Calculated properties

RPBE//r²SCAN+rVV10 gives the reaction O(surface) + 2 HBr(g) → 2 Br(surface) + H2O(g) on initially clean hexagonal La$_{2}$O$_{3}$(0001) slab in which 3.3 O nm⁻² have each been replaced by 2 Br (simulation cell with a 1.20 nm² cross-section parallel to the surface) (remark: not checked against measurements; a rebuilt layer, which a real surface needn't reach) an integral reaction energy at this coverage, averaged from zero coverage of -2.35 eV and an average reaction energy from 1.7 per nm² to this coverage of -2.80 eV. r2SCAN predicts that interstitial H atom at the (011) twin interface of TiSi$_{2}$ (C54) (one impurity atom per 1.13 nm², a being the shortest cell edge and c the longest) (remark: not checked against measurements; the fracture surfaces are metastable; may depend strongly on the coverage) has an effect of solute on work of separation, per solute atom, Rice-Wang (positive = cohesion-enhancing, negative = embrittling), without solute rearrangement to other surface sites of -0.64 eV, a segregation-induced change in ideal work of fracture per unit area, solute staying at its as-cleaved site of -0.09 J m⁻² and a free-surface segregation energy of an interstitial solute in bulk TiSi$_{2}$, solute at its post-cleavage position without relocation (negative if favourable) of -1.09 eV. r²SCAN+rVV10 gives Hf$_{0.5}$Zr$_{0.5}$O$_{2}$:Mg (Pca2₁, 6.25% cation-site substitution, 3.12% of O sites vacant for charge balance) ((111) film, -2% biaxial strain, Hf$_{15}$Zr$_{15}$Mg$_{2}$O$_{62}$ SQS cell, homogeneous polarization switching via the tetragonal phase) (remark: not checked against measurements; the tetragonal structure is distorted) a polarization reversal barrier of 23.0 meV per formula unit, a reaction energy of polarization switching, E$_{final}$ − E$_{initial}$, without dopant rearrangement of 14.0 meV per formula unit, a ferroelectric polarization P$_{s}$ along c, half of the total reversal 2P_s of 44.2 μC/cm² and an OOP spontaneous polarization of 26.4 μC/cm². r2SCAN predicts that brittle cleavage on a (10$\bar{1}$0) plane containing an interstitial hydrogen layer in hexagonal silicon nitride (space group #176) (β-Si$_{3}$N$_{4}$ structure, H areal density 4.53 nm⁻² (1 per primitive 2D cell), charge-neutral cell, cleaved at an interlayer spacing of 1.24 Å, both surfaces Si-terminated) (remark: not checked against measurements; the guest affects this cut only indirectly) has a σ$_{max}$ of the rigid traction–separation curve of 56.4 GPa and a relative change in peak traction with respect to the pure crystal of -0.1 %. r²SCAN+rVV10 gives Nb adatom at a close-packed Cu(100) step (remark: the adatom is metastable, as it's lower once it enters or rearranges the surface; functionals disagree on its spin) a ΔE(terrace → step foot) of -0.772 eV. ωB97X-D3(BJ) gives gaseous NiF(iPr-amd) (name: (N,N'-diisopropylacetamidinato)fluoronickel) an E$_{ZPE}$ of 6.738 eV. HSE06 on r²SCAN geometries gives Tl on Si's site at the Frank partial of interstitial type in Si (space group Fd-3m) (Burgers vector 1/3⟨111⟩, line along ⟨110⟩, fault plane (111), core structure: 5/7 ring, with every atom fourfold, one defect per 15.4 Å of line) (remark: not checked against measurements) an equilibrium charge state q at the dislocation core for E$_{F}$ = E$_{VBM}$ + E$_{g}$/2 of 1 e, an equilibrium charge state q in the bulk for E$_{F}$ = E$_{VBM}$ + E$_{g}$/2 of -1 e, a charge transition level ε(+1/-1) at the dislocation core, relative to the bulk VBM of 0.67 eV and a Fermi level above the bulk VBM at which the defect in the bulk changes between charge states 0 and -1 of 0.20 eV. rev-vdW-DF2 predicts that an ordered monolayer of the thiol C8H18S (R-SH → RS* + H*, R = octyl, H* on a surface anion) on unpassivated (110) face of rutile-structured GeO$_{2}$ (2-molecule cell, 3.74 molecules/nm²) (remark: this kind of calculation missed its lab check; sensitive to the slab's thickness; such changes were mostly too negative) has a coating-induced work function change Δφ from the vacuum level shift under flat-band conditions of -1.83 eV. PBE0-D3(BJ)//ωB97X-D3(BJ) predicts that the protonolysis reaction MoO(OH)Cl$_{3}$(g) + H$_{2}$O(g) → MoO(OH)$_{2}$Cl$_{2}$(g) + HCl(g) (remark: the same calculation in ωB97M-V missed its lab check on activation energies; the saddle lies below the separated products) has a Δ‡H at 298 K (singlet PES, referenced to separated reactants) of -4.2 kJ/mol. rev-vdW-DF2 predicts that an ordered monolayer of the amine C6H7N (R-NH2 → RNH2*, R = phenyl) on unpassivated (110) face of rutile-structured TiO$_{2}$ (2-molecule cell, 5.23 molecules/nm²) (remark: not checked against measurements; sensitive to the slab's thickness; not every molecule is bonded to the surface) has a reaction energy per molecule relative to the uncoated surface and gas-phase molecules (negative = favorable) of -1.10 eV and an area-normalized reaction energy with respect to the uncoated substrate and the vapor (negative values favorable) of -5.7 eV/nm². optB88-vdW//rev-vdW-DF2 predicts that the reaction SiH3Cl* → SiH3* + Cl* on Si-terminated TaSi2(10-12) precovered with 6.5 I per nm² (1.53 nm² cell) (remark: not checked against measurements; the surface itself rearranges; an adsorbed state may be short-lived; the layer rearranges into a higher form than its reference, and a lower one may exist; the search may have missed a lower arrangement of the layer) has a reaction energy at infinite separation of the adsorbed species of 1.31 eV. r2SCAN gives polar orthorhombic (Pca21) ZrO2 with Al on 3.12% of the cation sites and Cl on 1.56% of the anion sites (stress-free, one quasi-random Zr31AlO63Cl cell) (remark: not checked against measurements) a Hill-averaged bulk modulus of 189 GPa and a modulus of rigidity (Hill average) of 98 GPa. r²SCAN+rVV10//rev-vdW-DF2 gives the reaction Ni(dmap)2* → Ni(CH3N(CH3)CH2C(CH3)O)(dmap)* + H* on Ni/Si-terminated NiSi(010) (axes b < a < c) (dmap: 1-dimethylamino-2-propoxide) (remark: the same calculation in rev-vdW-DF2 missed its lab check; a much lower path may exist) a transition-state energy relative to the adsorbed reactant of 1.49 eV and an apparent activation energy relative to the gas-phase reactant of -2.52 eV. r2SCAN gives tetragonal pentamolybdenum trisilicide (space group #140) (W$_{5}$Si$_{3}$ prototype, fully relaxed shear in the (110)[1$\bar{1}$1] slip system) a Mo-Si bond length (most elongated bond of this type) under a shear strain of 17.5% of 2.779 angstrom, a Mo-Si bond length (most elongated bond of this type) under a shear strain of 21% of 2.872 angstrom, a Mo-Si bond length (most elongated bond of this type) under a shear strain of 24.5% of 3.026 angstrom and a Mo-Si bond length (most elongated bond of this type) under a shear strain of 26.2% of 3.148 angstrom. binary-encounter-Bethe (BEB) theory on G0W0 levels//ωB97X-D3(BJ) gives gaseous Ru(CO)3(NCMe) (name: (acetonitrile)tricarbonylruthenium) (remark: not checked against measurements) a peak electron-impact total ionization cross section (TICS) of 23.3 Å² and an electron energy at the ionization cross section maximum of 81 eV. harmonic transition-state theory on RPBE//rev-vdW-DF2 gives the reaction Ru(C2H5)Cp(CO)2* + O* → Ru(C2H5)Cp(CO)* + CO2* on Ru(0001) precovered with 7.5 O per nm² (1.59 nm² of surface per periodic cell) (remark: an adsorbed state may be short-lived; the barrier may be far too high, as the path may not begin at the reactant's lowest pose; the barrier may be too low, as DFT didn't follow the whole path; may be too fast, as any rise to the separated fragments isn't counted) a log10 of the site-normalized forward rate constant in s⁻¹ at unit coverages, 200 °C of -11.1, a log10 of the site-normalized forward rate constant in s⁻¹ at unit coverages, 300 °C of -6.9 and a log10 of the site-normalized forward rate constant in s⁻¹ at unit coverages, 400 °C of -3.9. r²SCAN+rVV10 gives a C atom (in a molecule with no bond to the surface; bonded to H, 2 C and Ru; one of 8 alike) of intact adsorbed Ru(EtCp)2 on MgO(100) (clean surface) (surface coverage 0.71 nm⁻²) a r(C-H) of 1.08 angstrom, a C–C bond length of 1.43 angstrom, a r(C-Ru) of 2.17 angstrom and a height relative to the topmost heavy atom of the surface before adsorption of 5.4 angstrom. RPBE on r²SCAN geometries predicts that the B primary knock-on atom (PKA) in boron nitride (h-BN structure, bonded to 3 N, 192-atom cell, 0 K, r2SCAN+rVV10 lattice parameters, PKA direction [0.82 0.18 -1 0.92] in four-index notation, 69° off-bond, 0.7 Å impact parameter on the B atom 4.3 Å ahead, individual trajectory, recoil energy 35.7 eV) (remark: not checked against measurements) has a highest potential energy of any trajectory frame, referenced to the ideal crystal of 26.81 eV. ωB97M-V/SMD//B3LYP-D4 predicts that the second transition state in the aqueous oxidation of the Si-H bond of Si(OH)-H on an edge of a ten-atom cage cut from silicon and capped with H, as on a (100) face (a cluster model of silicon) by H2O2 with HF (3 further explicit waters, etchant at 1 mol/L, its parts already together, multistep oxidation; at this point: H-O forms, Si-H breaks, O-O breaks and 2 H transfers) has a Si–H(leaving group) Wiberg bond index of 0.63, a partial charge on the central Si from IAO population analysis of 0.86 e and a leaving-hydrogen IAO charge of -0.19 e. r2SCAN gives a Ta–La defect pair (Ta$_{Zr}$–La$_{Zr}$) in monoclinic zirconium dioxide (space group #14) (charge-state-specific ground-state geometry) (remark: the supercell may bias an open shell's anisotropy; not checked against measurements) a lowest principal value of the elastic dipole tensor for q = -1, E$_{F}$ = E$_{VBM}$ (positive = expansive) of 8.4 eV, an intermediate principal value of the elastic dipole tensor (positive = expansive) for charge state -1, Fermi level at the VBM of 13.5 eV and an elastic dipole tensor, max. principal value (q = -1, E$_{F}$ at VBM, > 0 for expansion) of 18.1 eV. optB86b-vdW on r²SCAN geometries predicts that vacancy-assisted Rh migration in cubic OsAl (space group #221) (substitutional on the Al site, paired with V_Al) (remark: the same calculation in r2SCAN missed its lab check; a lower, disordered structure isn't counted; an upper bound) has a diffusion activation energy at constant vacancy concentration of 3.37 eV. r²SCAN+rVV10//rev-vdW-DF2 gives the reaction TaCp(CO)4* → Ta(cyclo[CCHCHCHCH])(CO)4* + H* on N-terminated ε-TaN(10-11) (remark: this method puts whole depositions too far uphill; an adsorbate's ring lies on the surface, and has nearly left its metal) a reaction energy at infinite separation of the adsorbed species of -1.47 eV. HSE06 on r²SCAN geometries gives an O atom (bonded to 2 In and 2 Ga; 2.63 Å from the defect) at an O vacancy holding one H (charge -1; as H on metal; the missing O was bonded to 2 In and 1 Ga; nearest metals Ga at 1.8 Å, In at 2.0 Å, In at 2.4 Å, In at 3.4 Å and In at 3.5 Å) in amorphous In-Ga-O with In:Ga = 2:1 (remark: such values missed their lab check; a learned potential made the glass; it may ionize in a larger cell; metals trap two of the electrons, and in HSE06 such forms are almost never as stable as charge +1; includes a lasting rearrangement of the glass) a C_Q(¹⁷O) of 1.87 MHz. ωB97M-V/SMD//B3LYP-D4 predicts that Si–Si bond scission by OH⁻ in water for the silicon model cluster SiH$_{2}$(SiH$_{3}$)–SiH$_{3}$ (plus 6 explicit H2O, etchant conc. 1 M, proceeding associatively) (remark: this method missed its lab check) has a Gibbs energy ΔG of the post-reactive complex relative to the reactants at infinite separation (25 °C) of -73.4 kJ/mol. RPBE//rev-vdW-DF2 predicts that the reaction RuH2(PF3)3* → RuH(PF3)3* + H* on Al/Ru-terminated RuAl(110) has a transition-state energy relative to the adsorbed reactant of 0.03 eV. r2SCAN predicts that interstitial F in bixbyite In2O3 (space group Ia-3) (net spin 1 μB at charge 0 and 0 μB at charge -1) (remark: one vibration describes it poorly; such barriers missed their lab check, and real ones can be far lower) has an electron capture barrier E$_{b}$ (classical, CCD, initial charge state q = 0) of 0.00 eV. HSE06 gives interstitial H in amorphous Sn-Zn oxide (Sn:Zn = 1:2) (mean over samples) (remark: a learned potential made the glass; the activation energy is too high, to judge by measurements on In-Ga-Zn oxides) a minimax barrier for long-range diffusion starting at the lowest-energy site, charge state +1 of 1.25 eV. ωB97M-V/SMD//B3LYP-D4 gives the aqueous cleavage of the Ge-H bond of Ge(GeH3)(SiH3)2-H (a cluster model of SiGe) by HF2⁻ (3 further explicit waters, etchant at 1 mol/L, direct path with no adduct) (remark: this method missed its lab check) a Gibbs energy change ΔG for forming the prereaction complex from the separated reactants at 25 °C of 30.0 kJ/mol, an activation free energy ΔG‡ for Ge–H scission with Ge–F bond formation and H transfer at 25 °C (referenced to infinitely separated reactants) of 137.0 kJ/mol and a Gibbs energy ΔG of the post-reactive complex relative to the reactants at infinite separation (25 °C) of 25.6 kJ/mol. RPBE//rev-vdW-DF2 predicts that (CH3)2NNH2(ads) → N(CH3)2(ads) + NH2(ads) on F-covered Mo(110), initial F coverage 10.7 atoms nm⁻² (1.12 nm² surface supercell) (remark: the layer has a lower arrangement that the search missed; the layer rearranges into a higher form than its reference, and a lower one may exist) has an E$_{TS}$(covered) − E$_{TS}$(clean), both relative to the gas phase of 0.15 eV. ωB97M-V/SMD//B3LYP-D4 gives the B-O bond-breaking reaction in wet etching of borosilicate glass (modeled as a B(OH)$_{2}$-OSi(OH)$_{3}$ cluster) by aqueous OH⁻ (no further explicit solvent waters, etchant at 1 M, associative pathway) (remark: this method missed its lab check; the change with temperature is unreliable; with so few waters the barrier may be far off) an activation free energy at 80 °C (largest rise from the reactants or any earlier minimum) of 53.4 kJ/mol and a log10 k (Eyring, per bond, k in s⁻¹, 80 °C, 1 M etchant) of 5.0. r²SCAN+rVV10 gives the band of the Si-O stretch of OH bonded to Si (mixed with the bend of OH bonded to Si; motion of the slab's own bonds; one mode per cell) at the reacting site before the step O-Hf(OMe)3* → O-HfH(OMe)2* + H2C=O (earlier: Hf(OMe)4 monomer binds at O-H and loses OMe as MeOH) on α-cristobalite SiO$_{2}$(101) with a single-silanol density of 4.9 nm⁻² (cell covering 1.6 square nanometres) (remark: not checked against measurements) an IR intensity per cell with the field normal to the surface of 1.0 km/mol. LDA on r²SCAN+rVV10 geometries gives a free-standing (110) film of 6 cation layers cut from rutile (P42/mnm) SnO2 (2×1 cell, bare, doped with 1 Zn for Sn and 1 O vacancy per 43 Å² cell, dopants in the outermost cation layer) (remark: not checked against measurements) a solution energy (taking up wurtzite ZnO and giving off rutile SnO2) of 0.575 eV per Zn and a doping-induced shift of the dopant-side vacuum level relative to the far-side vacuum level of -0.59 eV.